Simulation summary

| formula | case | theory | ¹⁷O A_iso [MHz] | uniaxial hyperfine constant b of the oxygen-17 nucleus (A∥ = a + 2b) [MHz] | ¹⁷O NQCC [MHz] | Voronoi atomic spin population ρ [electrons] |
|---|---|---|---|---|---|---|
| baddeleyite-type hafnium oxide | Cuᵢ–S(O) center, charge +2, spin 1/2, on the O site with 3 Hf at a mean 2.08 Å, about C1 symmetry, nucleus: O with 1 Cu at 1.93 Å and 3 Hf at 2.12 to 2.26 Å, 1.93 Å from the atom with the most spin | DD-PBE0 on HSE06 geometries | -37.7 | -14.9 | -3.68 | 0.083 |